Computed values

Calculations on monoclinic InGaS3 (C2/m) ((001) in-plane biaxial strain of -0.5%) with GGA-PBEsol yield an electron effective mass of 0.12 m0.